First-principles data

| compound | symmetry | functional | density of states within about 0.4 eV of the Fermi level [states/eV per atom] |
|---|---|---|---|
| monoclinic GeSiC3 | Cm | GGA-PBEsol | 0.142 |
| Mn2CoNi | C2/m | vdW-DF3-opt2 | 1.360 |